Computed values

| Compound | Space group | Method | Remark | Energy of mixing from Mg2C and Be2C in the Fm-3m structure [meV/atom] |
|---|---|---|---|---|
| Mg3BeC2 | Pn-3m | r2SCAN | doubtful: the cell and its end members may not have kept one structure | 239.7 |
| magnesium beryllium carbide MgBe₇C₄ | P4̄3m | PBEsol+D3(BJ) | doubtful: it includes the strain energy of another functional's geometry | 151.5 |